First-principles data

Q: What does HSE06+D3(BJ) give for simple cubic arsenic?
A: The theoretical bandgap energy is 0.00 eV.
Experiment gives As (amorphous) a band gap of 1.18 eV (300 K).

Task: estimate the HSE06 result for Pb4SnSTe4 (space group I4/mmm) (-0.8% uniaxial strain along [001]).
Answer: theoretical bandgap energy 0.65 eV

Q: What does HSE06 give for Br2I2Li2Zn (space group No. 1) (+2% [010] uniaxial strain, lateral dimensions fixed)?
A: The theoretical bandgap energy is 4.54 eV.

Q: What does HSE06 give for Pt5Zn (space group No. 123)?
A: The theoretical bandgap energy is 0.00 eV.

Q: What does PBEsol give for Ba2SnTiO6 (space group Fm-3m) (-1.5% uniaxial strain along [110])?
A: The theoretical bandgap energy is 3.03 eV.

Q: What does PBEsol give for BGa4In3P8 (space group No. 156)?
A: The theoretical bandgap energy is 0.00 eV.

Task: estimate the HSE06 result for AlMg2Zn (space group No. 194).
Answer: theoretical bandgap energy 0.00 eV

Task: estimate the HSE06 result for Ca3GeO5 (space group No. 215).
Answer: theoretical bandgap energy 4.06 eV

Q: What does GW (G₀W₀@r2SCAN) give for ReTe2Cl12 (space group P-1)?
A: The theoretical bandgap energy is 2.60 eV.

Task: estimate the HSE06 result for In2Ga3AlAs6 (space group C2) (C2 order with 36% unlike pairs).
Answer: theoretical bandgap energy 1.09 eV

Q: What does r2SCANh give for AlCa2NbO6 (space group No. 12)?
A: The theoretical bandgap energy is 4.67 eV.

Task: estimate the TPSS result for Cu3O6Sc (space group No. 65) (-1.5% uniaxial deformation along [010]).
Answer: theoretical bandgap energy 0.00 eV